{"compound": "KTe₃V₃", "space_group": "No. 2", "system": "(021)-oriented surface", "method": "r2SCAN+rVV10", "γ_surf [J/m²]": 0.32}